Calculated properties

According to PBEsol on rescaled r2SCAN geometries, an extra S atom in amorphous Ti35Al15N50 (mean over cells, without zero-point energy) (remark: not checked against measurements; the glass itself settled at a saddle, which makes this unsure; an unconverged hop may be higher; one hop may have a higher saddle; for H in metallic glasses such barriers are mostly above the measured ones; a learned potential made the glass) has an activation energy of permeation (per atom, from triplet S2 gas) of 1.50 eV.